| Formula | Symmetry | System | Functional | Result |
|---|---|---|---|---|
| Ba$_4$CaTi$_5$O$_{15}$ | P4/mmm | - | r2SCAN+U | density ρ 5.67 g cm⁻³; energy above the lowest-energy combination of other phases 20 meV atom⁻¹ |
| Ni$_5$ZrO$_4$(BO$_3$)$_2$ | Pmc2$_1$ | - | r2SCAN+U | density ρ 5.27 g cm⁻³; energy above the lowest-energy combination of other phases 51 meV atom⁻¹ |
| Hg$_{12}$Be$_3$OSe$_{15}$ | P1 | non-spin-polarized | r2SCAN+rVV10 | density ρ 7.65 g cm⁻³; E$_{coh}$ per atom 2.44 eV atom⁻¹ |
| Cd$_4$OS$_3$ | Pmn2$_1$ | - | r2SCAN+rVV10 | density ρ 5.20 g cm⁻³; energy above the lowest-energy combination of other phases 43 meV atom⁻¹; E$_{coh}$ per atom 3.03 eV atom⁻¹ |